Computed values

Within LDA, LiZnPtSn in F-43m, no. 216 is found to have a wavenumber of the lowest-lying optical phonon at the Brillouin zone centre (negative if imaginary) of 123.2 cm^-1.
Within PET-OMat-S (machine-learned potential), MnFe2Si in Fm-3m (+1.6% biaxial strain in the (110) plane) is found to have a wavenumber of the lowest-lying optical phonon at the Brillouin zone centre (negative if imaginary) of 246.6 cm^-1.
Within PBEsol, Sc6NiRu2Ir3 in C2/m, no. 12 is found to have a wavenumber of the lowest-lying optical phonon at the Brillouin zone centre (negative if imaginary) of 100.5 cm^-1.
Within r2SCAN, In2S3 in C2/m, no. 12 is found to have a wavenumber of the lowest-lying optical phonon at the Brillouin zone centre (negative if imaginary) of 43.40 cm^-1, a direction-averaged optical dielectric constant of 7.096 and a long-wavelength index of refraction (isotropic average) of 2.664. Experimentally, In2S3 (I41/amd) has an electronic permittivity of 6.5. Experimentally, In2S3 (γ, P-3m1) has a refractive index of 3.06 (300 K, As-doped).
Ga2AlBSb4 in P-42m was studied in PET-OMat-S (machine-learned potential), where its wavenumber of the lowest-lying optical phonon at the Brillouin zone centre (negative if imaginary) equals 54.17 cm^-1.
Within r2SCAN, BaEu4Na in P4/mmm, no. 123 is found to have a wavenumber of the lowest-lying optical phonon at the Brillouin zone centre (negative if imaginary) of 23.71 cm^-1.
Within rigid-ion Morse (force field), SrMgO2 in P3121 is found to have a wavenumber of the lowest-lying optical phonon at the Brillouin zone centre (negative if imaginary) of 32.41 cm^-1.
ScNb2Si in P4/mmm, no. 123 (constrained to the ScNb2Al lattice) was studied in r2SCAN, where its wavenumber of the lowest-lying optical phonon at the Brillouin zone centre (negative if imaginary) equals 129.1 cm^-1.
Within CHGNet 0.3.0 (machine-learned potential), Ti5Ru in Cmmm (+3% uniaxial strain along [100]) is found to have a wavenumber of the lowest-lying optical phonon at the Brillouin zone centre (negative if imaginary) of -67.03 cm^-1.
Within r2SCAN, K2MgZnSTe2 in Cm, no. 8 is found to have a wavenumber of the lowest-lying optical phonon at the Brillouin zone centre (negative if imaginary) of 62.17 cm^-1, a direction-averaged optical dielectric constant of 4.601 and a long-wavelength index of refraction (isotropic average) of 2.145.
Within PET-OMat-S (machine-learned potential), Al4PBiSb2 in P-4m2, no. 115 is found to have a wavenumber of the lowest-lying optical phonon at the Brillouin zone centre (negative if imaginary) of 45.90 cm^-1.
Within PBEsol, Li2BaCaBi2 in P-3m1, no. 164 is found to have a wavenumber of the lowest-lying optical phonon at the Brillouin zone centre (negative if imaginary) of 61.38 cm^-1, an average lattice thermal conductivity at 300 K of 2.227 W/m-K, a phonon thermal conductivity perpendicular to the c-axis at 300 K of 2.490 W/m-K, a κL,c(300 K) of 1.701 W/m-K and a Tr(κL)/3 at 300 K with zero isotopic mass variance of 2.240 W/m-K.
Within PBEsol, TaAgCu4 in F-43m is found to have a wavenumber of the lowest-lying optical phonon at the Brillouin zone centre (negative if imaginary) of 103.3 cm^-1.
Al3PSb2 in P3m1, no. 156 (constrained to the Ga3PSb2 lattice) was studied in PET-OMat-S+D3(BJ) (machine-learned potential), where its wavenumber of the lowest-lying optical phonon at the Brillouin zone centre (negative if imaginary) equals 31.94 cm^-1.
GaAlNP in P2221 was studied in PBEsol, where its wavenumber of the lowest-lying optical phonon at the Brillouin zone centre (negative if imaginary) equals 117.8 cm^-1.
HP-Bi2O3 in P31c, no. 159 (-0.8% equibiaxial strain in (10-10)) was studied in r2SCAN, where its wavenumber of the lowest-lying optical phonon at the Brillouin zone centre (negative if imaginary) equals 26.08 cm^-1, its direction-averaged optical dielectric constant equals 6.476 and its long-wavelength index of refraction (isotropic average) equals 2.545. In experiments on unstrained Bi2O3 (monoclinic, P21/c), the refractive index is 2.45 (at 589 nm, only one index listed).